Computed values

1. tetragonal Ba3SrZr2Sn2O12 (space group I4mm): DFT (PBE) (remark: doubtful: it includes the strain energy of another functional's geometry) formation energy per atom -2.7 eV atom⁻¹
2. monoclinic zinc metasilicate (space group C2/m): DFT (PBE) formation energy per atom -2.0 eV atom⁻¹ [experiment: ZnSiO3 (phase not stated): formation enthalpy = -1232 kJ/mol (298 K)]
3. Cd3HgSTe2Se (space group Cm): DFT (PBEsol) formation energy per atom -0.4 eV atom⁻¹
4. orthorhombic Nb2S5 (space group Pmmn): DFT (r2SCAN) (remark: doubtful: it includes the strain energy of another functional's geometry) formation energy per atom -0.8 eV atom⁻¹
5. diaspore (HAlO2) (space group Pnma): MACE-MPA-0 (machine-learned potential) formation energy per atom -2.5 eV atom⁻¹ [experiment: formation enthalpy = -2000 kJ/mol for Al2O3(H2O) (diaspore, 298 K)]
6. orthorhombic Al2In2P3As (space group Amm2): DFT (PBEsol) formation energy per atom -0.4 eV atom⁻¹
7. stishovite (silica) (space group P42/mnm): DFT (PBEsol) formation energy per atom -2.8 eV atom⁻¹ [experiment: formation enthalpy = -874.4 kJ/mol (stishovite, 298 K)]
8. monoclinic ZrSn2PtSe8 (space group P2/m), 2D form, 1 ML: LAK (remark: doubtful: it includes the strain energy of another functional's geometry) formation energy per atom -0.6 eV atom⁻¹